DFT results

the reaction IrCl(CO)3* + Zn* → Ir(CO)3* + ZnCl* on Ir(111) precovered with 15.5 Zn per nm², 1.03 nm² cell | rev-vdW-DF2 (remark: this method missed its lab check on clean surfaces' barriers; it may split as it lands; the barrier may be too low, as DFT didn't follow the whole path; DFT didn't follow the whole path) | activation barrier with respect to the separately adsorbed reactants: 0.14 eV
CH2 + O → CH + OH reaction with all species adsorbed on Rh(100) | optB88-vdW//rev-vdW-DF2 (remark: the same calculation in rev-vdW-DF2 missed its lab check) | activation barrier with respect to the separately adsorbed reactants: 0.76 eV